Simulation summary

Hf adatom on a free-standing h-BN monolayer with a 21.8° 5-7 grain boundary with B-B bonds, binding site reached from above the sheet / r2SCAN+rVV10 (remark: this method missed its lab check) / height above the sheet's mid-plane: 1.70 Å
Al₀.₇₅Sc₀.₂₅N in the zinc blende structure with zinc occupying 12.5% of the cation sites and compensating vacancies at 4.17% of the nitrogen sites, zero pressure, one Al₃₀Sc₁₂Zn₆N₄₆ SQS / r2SCAN+rVV10 (remark: not checked against measurements) / lattice constant a: 4.525 Å
Zr₃Te (space group I-4), r2SCAN-relaxed structure / r2SCAN+SOC + Boltzmann transport with a constant mean free path (remark: the same calculation in r2SCAN missed its lab check) / ordinary weak-field Hall coefficient at 295 K (negative if electron-like) (field along a): -1.95 ×10⁻¹⁰ m³/C / ordinary weak-field Hall coefficient at 295 K (negative if electron-like) (field along c): 6.68 ×10⁻¹⁰ m³/C / ordinary weak-field Hall coefficient at 295 K (negative if electron-like) (averaged over directions): 0.928 ×10⁻¹⁰ m³/C
vacant O site near the boundary between non-crystalline Al₂O₃ and non-crystalline InGaZn₄O₇, 5.1 Å into the amorphous Al2O3 from interface 2, total charge +1, reaction: H in the O vacancy → the vacancy + H on a nearby anion / r2SCAN + harmonic transition-state theory (remark: one path at one site in one model; may include a change elsewhere in the stack; only H's modes are counted; no tunnelling; not checked against measurements) / kinetic isotope effect on the forward rate, hydrogen over deuterium (at 125 °C): 2.2 / kinetic isotope effect on the forward rate, hydrogen over deuterium (at 400 °C): 1.7 / kinetic isotope effect on the reverse rate, hydrogen over deuterium (at 125 °C): 4.3 / kinetic isotope effect on the reverse rate, hydrogen over deuterium (at 400 °C): 2.5
Os (space group P63/mmc), O trapped at a vacancy, O next to 3 Os / r2SCAN+rVV10 on rescaled r2SCAN geometries (remark: not checked against measurements) / binding energy of interstitial O to the vacancy (positive if they attract, without zero-point energy): 3.64 eV / binding energy of interstitial O to the vacancy (positive if they attract, with zero-point energy from r2SCAN): 3.67 eV
amorphous AlF₃, reaction Al(Me2amd)* + F* + H(Me2amd)(g) → Al(Me2amd)2* + HF(g) (Me2amd = N,N'-dimethylacetamidinate) at a top Al atom (originally bonded to 5 F), 1.39 nm^2 surface supercell / ωB97M-V//r2SCAN+rVV10 (remark: not checked against measurements; one site of one small amorphous model) / reaction energy of the ligand's uptake: -0.13 eV
Si(110), with one H on each top Si atom, C atom (in C2H5O2; bonded to 3 H and C) of reacted acetic acid (turned into C2H5O2 (with H from the slab, on Si)), coverage 0.80 per nm² / PBEsol ΔSCF on r2SCAN+rVV10 geometries (remark: not checked against measurements; other products may be lower) / core-level C 1s binding-energy shift (relative to C bonded to 3 H and C in gaseous AcOH): -1.79 eV
gas-phase dissociation Mo(NtBu)2(NMe2)2⁻ → Mo(NtBu)2(NMe2) + NMe2⁻ / ωB97M-V//ωB97X-D3(BJ) (remark: not checked against measurements) / dissociation energy at 0 K: 3.16 eV
rhombohedral perovskite lanthanum aluminate, oxygen divacancy, global-minimum configuration found for each charge state / hybrid DFT (HSE06) (remark: rough, as the host's stress is far from linear; it may have changed its form; not checked against measurements) / change in formation energy at -2% biaxial strain in the (001) plane (charge 0): -93 meV
wurtzite GaN with Ca on 16.7% of the cation sites and Hf on 16.7% of the cation sites, stress-free, one quasi-random Ga32Ca8Hf8N48 cell, single domain / DFT (LDA) (remark: not checked against measurements) / piezoelectric constant e33: 1.51 C/m² / piezoelectric constant e31: -0.60 C/m² / piezoelectric constant e15: -0.32 C/m² / piezoelectric constant e31,f of a clamped film: -1.40 C/m²
the reaction SiHN(CH3)2* → N(CH3)2* + SiH* on Si-terminated TiSi(210) (axes b < c < a) / optB88-vdW//rev-vdW-DF2 (remark: not checked against measurements) / reaction energy (each species adsorbed separately): 0.59 eV
the transition state in the aqueous cleavage of the Ge-Si bond of Ge(SiH3)(OH)2-SiH3 (a cluster model of SiGe) by acid hydrolysis with H3O⁺, 3 further explicit waters, etchant at 1 mol/L, direct path with no adduct; at this point: Ge-O forms, Ge-Si breaks and 3 H transfers / ωB97M-V/SMD//B3LYP-D4 / Ge-Si Wiberg bond order (bond to the leaving group): 0.15 / intrinsic atomic orbital charge on the central Ge: 1.27 e / intrinsic atomic orbital charge on the leaving Si: -0.23 e / Ge-O Wiberg bond order (forming bond): 0.71
zinc-blende CdS (space group F-43m), interstitial N / DFT (r2SCAN) / distance from the N atom to its nearest neighbour, S (charge 0): 1.66 Å
rupture of the silicon–carbon bond of the low-k organosilicate model compound Si(OSiH₃)(OH)₂-CH₃ by the OH⁻ anion in an aqueous medium, microsolvated by 3 extra waters, 1 mol/L etchant, associative route / B3LYP-D4/C-PCM (remark: this method missed its lab check; B3LYP-D4 and ωB97M-V disagree, so the saddle may be misplaced) / Gibbs energy rise at 25 °C (between the two points that set ωB97M-V's barrier): 164.8 kJ/mol
tantalum nitride (space group P-6m2), Si diffusion by exchange with a vacancy, occupying the N lattice site, associated with a missing N atom / HSE06 on r2SCAN geometries (remark: not checked against measurements; a hybrid on so coarse a k-mesh is unreliable in a metal; activation energies built on it missed their lab check) / migration barrier (within the (001) plane): 4.93 eV
Pca2₁ HfO₂ with 12.5% Gd on cation sites, compensated by vacancies on 3.12% of O sites, 0 GPa, one Hf₂₈Gd₄O₆₂ quasirandom supercell, spatially uniform +P to −P switching, tetragonal pathway / DFT (r2SCAN) (remark: the same calculation in r2SCAN+rVV10 missed its lab check; real films switch at far lower fields) / intrinsic coercive field from the path's steepest slope (forward): 10.5 MV/cm / intrinsic coercive field from the path's steepest slope (backward): 2.7 MV/cm